Ni16MoSi7O32 (space group P-43m) | r2SCAN+U | maximum atomic magnetic moment μ_max: 1.70 μ_B | spontaneous magnetization: 0.00 T | magnetic energy difference ΔE = E_other − EFM (lowest-energy other order): -26.2 meV per magnetic atom
Ni9Au2O13 (space group Pm) | DFT (r2SCAN) (remark: the magnetic order is undecided) | maximum atomic magnetic moment μ_max: 1.58 μ_B | spontaneous magnetization: 0.03 T | absolute DOS spin polarization at EF: 37 % | magnetic energy difference ΔE = E_other − EFM (lowest-energy other order): -82 meV per magnetic atom
VF2 (space group I4/m) | r2SCAN+U | maximum atomic magnetic moment μ_max: 2.27 μ_B | spontaneous magnetization: 0.00 T | magnetic energy difference ΔE = E_other − EFM (lowest-energy other order): -7 meV per magnetic atom
Sc2ZrN2 (space group R-3m) | r2SCAN+rVV10 | maximum atomic magnetic moment μ_max: 0.12 μ_B | spontaneous magnetization: 0.00 T | absolute DOS spin polarization at EF: 0.00 % | magnetic energy difference ΔE = E_other − EFM (lowest-energy other order): -33 meV per magnetic atom
Sr7Cu16MnO24 (space group P1) | r2SCAN+U (remark: the magnetic order is undecided) | maximum atomic magnetic moment μ_max: 4.28 μ_B | spontaneous magnetization: 0.09 T | magnetic energy difference ΔE = E_other − EFM (lowest-energy other order): -152.8 meV per magnetic atom
Y7Cu16BeO32 (space group P1) | hybrid DFT (HSE06) (remark: the magnetic order is undecided) | maximum atomic magnetic moment μ_max: 0.71 μ_B | spontaneous magnetization: 0.02 T | magnetic energy difference ΔE = E_other − EFM (lowest-energy other order): -1.5 meV per magnetic atom
Sr10Ni5O19 (space group Immm) | DFT (r2SCAN) (remark: the magnetic order is undecided) | maximum atomic magnetic moment μ_max: 0.74 μ_B | spontaneous magnetization: 0.07 T | absolute DOS spin polarization at EF: 72 % | magnetic energy difference ΔE = E_other − EFM (lowest-energy other order): 0.0 meV per magnetic atom
Sc2MnCo3 (space group R-3m) | DFT (r2SCAN) | maximum atomic magnetic moment μ_max: 3.18 μ_B | spontaneous magnetization: 0.86 T | absolute DOS spin polarization at EF: 39 % | magnetic energy difference ΔE = E_other − EFM (lowest-energy other order): 118 meV per magnetic atom
SrCaNi4 (space group F-43m) | DFT (r2SCAN) (remark: the magnetic order is undecided) | maximum atomic magnetic moment μ_max: 0.21 μ_B | spontaneous magnetization: 0.08 T | absolute DOS spin polarization at EF: 9 % | magnetic energy difference ΔE = E_other − EFM (lowest-energy other order): 2 meV per magnetic atom
LaBi8Fe7(BO3)16 (space group P-1) | r2SCAN+U (remark: the magnetic order is undecided) | maximum atomic magnetic moment μ_max: 4.07 μ_B
ScI2 (space group P-3m1) | r2SCAN+D4 (remark: the magnetic order is undecided) | maximum atomic magnetic moment μ_max: 0.67 μ_B | spontaneous magnetization: 0.11 T | absolute DOS spin polarization at EF: 85 % | magnetic energy difference ΔE = E_other − EFM (lowest-energy other order): 1 meV per magnetic atom
Mo2Ni21B7 (space group Fm-3m) | DFT (r2SCAN) (remark: the magnetic order is undecided) | maximum atomic magnetic moment μ_max: 0.18 μ_B | spontaneous magnetization: 0.02 T | absolute DOS spin polarization at EF: 1 % | magnetic energy difference ΔE = E_other − EFM (lowest-energy other order): 1 meV per magnetic atom
Sc2Hf3Ge4 (space group Pnma) | DFT (r2SCAN) (remark: the magnetic order is undecided) | maximum atomic magnetic moment μ_max: 0.14 μ_B | spontaneous magnetization: 0.06 T | absolute DOS spin polarization at EF: 8 % | magnetic energy difference ΔE = E_other − EFM (lowest-energy other order): 1 meV per magnetic atom
Sr3MnTi4O12 (space group P42/nmc) | r2SCAN+U (remark: the magnetic order is undecided) | maximum atomic magnetic moment μ_max: 4.35 μ_B | spontaneous magnetization: 0.25 T | magnetic energy difference ΔE = E_other − EFM (lowest-energy other order): 0.0 meV per magnetic atom
RaNi4O8 (space group R-3m) | r2SCAN+U | maximum atomic magnetic moment μ_max: 1.67 μ_B | spontaneous magnetization: 0.00 T | magnetic energy difference ΔE = E_other − EFM (lowest-energy other order): -2 meV per magnetic atom
Mn4GaAl5 (space group C2/m) | DFT (r2SCAN) | maximum atomic magnetic moment μ_max: 3.04 μ_B | spontaneous magnetization: 0.89 T | absolute DOS spin polarization at EF: 18 % | magnetic energy difference ΔE = E_other − EFM (lowest-energy other order): 24 meV per magnetic atom